formula, case, functional, remark, result
O interstitial in 1:4:1 (In:Ga:Zn) amorphous In-Ga-Zn oxide, "site with a peroxide configuration at q = 0, one O bonded to two In (2.19, 2.19 Å), the other to Ga (1.87 Å) and In (2.27 Å), E_F at the CBM, referenced to ½O2", HSE06 (relaxed in HSE06), "a learned potential made the glass; not checked against measurements, and a related check on crystals missed; one site in one model", E_f (q = 0) 0.42 eV
gaseous CoBr(CO)2, name: bromodicarbonylcobalt, ωB97M-V//ωB97X-D3(BJ), "not checked against measurements; unsure, as CCSD(T) disagrees; spin-contaminated", adiabatic EA 1.57 eV